Computed values

| Compound | Symmetry | Functional | Energy of mixing from Sn2Ge2Se3Te and Sn2Ge2S3Te in the Pm structure [meV/atom] | Hole mass (harmonic mean over directions) [m_e] |
|---|---|---|---|---|
| ordered Sn₀.₅Ge₀.₅Se₀.₅S₀.₂₅Te₀.₂₅ | Pm, no. 6 | rev-vdW-DF2 | -2.667 | 0.284 |